Simulation summary

[DFT (r2SCAN)] GdRu5Si3 (No. 129): average volume per atom = 15.2 Å³/atom
[DFT (r2SCAN)] Mn2Ta2O9 (No. 1): average volume per atom = 11.0 Å³/atom
[DFT-PBE] CoTeBr (P3m1): density = 5.31 g cm⁻³, E_hull (compound itself excluded from the hull) = 14 meV atom⁻¹, E_coh = 3.19 eV/atom
[DFT (r2SCAN)] Pa2UGe (No. 123): maximum on-site magnetic moment = 1.37 μ_B, net magnetization = 0.00 T, absolute DOS spin polarization at EF = 0.0 %, E(lowest non-FM order) − E(FM) = -74 meV per magnetic atom
[DFT (r2SCAN)] RbAu5 (P6/mmm): density = 13.48 g cm⁻³, E_hull (compound itself excluded from the hull) = -43 meV atom⁻¹, E_coh = 3.19 eV/atom, density of states at the Fermi level = 0.22 per eV per atom
[DFT (r2SCAN)] FeCoRuP (P4/nmm): E_form = -0.16 eV/atom
[hybrid DFT (HSE06)] antifluorite rubidium sulphide: calculated band gap Eg = 2.92 eV
[r2SCANh] nordenskiöldine (CaSn(BO3)2): calculated Eg (direct) = 6.14 eV, calculated band gap with SOC = 5.76 eV, density = 4.20 g cm⁻³, E_hull (compound itself excluded from the hull) = -16 meV atom⁻¹; vs measured: density = 4.2 g/cm³ (nordenskiöldine)
[DFT (r2SCAN)] LaRu2B2 (No. 70): E_form = -0.59 eV/atom
[DFT (r2SCAN)] Cs3CoF5 (No. 215): B0 = 24 GPa
[hybrid DFT (HSE06)] Y2MoO6 (C2/m): calculated band gap Eg = 2.83 eV
[DFT (r2SCAN)] YGeB (No. 109): modulus of rigidity (G) = 85 GPa, modulus of elasticity = 206 GPa